Computed values

| Formula | Symmetry | Functional | Electron band mass [m0] |
|---|---|---|---|
| monoclinic Al$_3$InCd$_2$O$_8$ | Cm, #8 | DFT (PBEsol) | 0.27 |
| hexagonal HfInN$_2$F | P$\bar{6}$m2, #187 | DFT (PBE) | 0.09 |